Simulation summary

PTeI (space group P63mc, #186); vdW-DF3-opt2; formation enthalpy: 0.03 eV per atom
ScGeSbO6 (space group P-31c, #163); r²SCAN; formation enthalpy: -2.29 eV per atom
NbInZn2O6 (space group R3, #146); r2SCAN+rVV10; formation enthalpy: -2.16 eV per atom
Ag2SiSe3 (space group P-1, #2); r2SCAN+rVV10; formation enthalpy: -0.31 eV per atom